First-principles data

## Ba3Zn2Al4 (space group P-6m2)
r2SCAN results
plasma frequency: 3.11 eV
r.m.s. Fermi speed: 4.75 ×10⁵ m/s
resistivity–mean free path product (ρλ): 26.9 ×10⁻¹⁶ Ω m²
ωp,min: 0.80 eV
ħω_p (max): 3.77 eV
product of bulk resistivity and mean free path (ρ0λ) along the optimal axis: 18.6 ×10⁻¹⁶ Ω m²

## Ir4CuB3 (space group Pmmm, no. 47)
r2SCAN results
plasma frequency: 5.30 eV
r.m.s. Fermi speed: 6.18 ×10⁵ m/s
resistivity–mean free path product (ρλ): 11.6 ×10⁻¹⁶ Ω m²
ωp,min: 2.67 eV
ħω_p (max): 6.58 eV
product of bulk resistivity and mean free path (ρ0λ) along the optimal axis: 7.60 ×10⁻¹⁶ Ω m²

## LaCeOs2P2O2 (space group P4mm, no. 99)
r2SCAN results
plasma frequency: 2.06 eV
r.m.s. Fermi speed: 2.10 ×10⁵ m/s
resistivity–mean free path product (ρλ): 33.0 ×10⁻¹⁶ Ω m²
ωp,min: 0.30 eV
ħω_p (max): 2.51 eV
product of bulk resistivity and mean free path (ρ0λ) along the optimal axis: 22.4 ×10⁻¹⁶ Ω m²

## NaLaCo4P4 (space group P4/mmm)
r2SCAN results
plasma frequency: 3.85 eV
r.m.s. Fermi speed: 3.98 ×10⁵ m/s
resistivity–mean free path product (ρλ): 14.0 ×10⁻¹⁶ Ω m²
ωp,min: 3.33 eV
ħω_p (max): 4.09 eV
product of bulk resistivity and mean free path (ρ0λ) along the optimal axis: 12.4 ×10⁻¹⁶ Ω m²

## CaAg (space group Pnma)
r2SCAN results
plasma frequency: 4.47 eV
r.m.s. Fermi speed: 6.32 ×10⁵ m/s
resistivity–mean free path product (ρλ): 16.5 ×10⁻¹⁶ Ω m²
ωp,min: 3.80 eV
ħω_p (max): 4.95 eV
product of bulk resistivity and mean free path (ρ0λ) along the optimal axis: 13.4 ×10⁻¹⁶ Ω m²

## MnZn6Ga2 (space group C2/m, no. 12)
r2SCAN results
plasma frequency: 4.93 eV
r.m.s. Fermi speed: 7.19 ×10⁵ m/s
resistivity–mean free path product (ρλ): 15.7 ×10⁻¹⁶ Ω m²
ωp,min: 4.50 eV
ħω_p (max): 5.28 eV
product of bulk resistivity and mean free path (ρ0λ) along the optimal axis: 13.8 ×10⁻¹⁶ Ω m²

## LaYCo2Sn2C (space group Cm, no. 8)
r2SCAN results
plasma frequency: 3.34 eV
r.m.s. Fermi speed: 3.90 ×10⁵ m/s
resistivity–mean free path product (ρλ): 18.4 ×10⁻¹⁶ Ω m²
ωp,min: 2.56 eV
ħω_p (max): 3.75 eV
product of bulk resistivity and mean free path (ρ0λ) along the optimal axis: 15.1 ×10⁻¹⁶ Ω m²

## YbAl2Si2 (space group P-3m1, no. 164)
r2SCAN results
plasma frequency: 2.96 eV
r.m.s. Fermi speed: 4.42 ×10⁵ m/s
resistivity–mean free path product (ρλ): 28.1 ×10⁻¹⁶ Ω m²
ωp,min: 2.08 eV
ħω_p (max): 3.32 eV
product of bulk resistivity and mean free path (ρ0λ) along the optimal axis: 24.4 ×10⁻¹⁶ Ω m²